crystal, space group, case, theory, enthalpy relative to the P63/mmc structure [meV/atom]
ScRbO2, "I-42d, tetragonal", at 3 GPa, SevenNet-0 (machine-learned potential), 44.35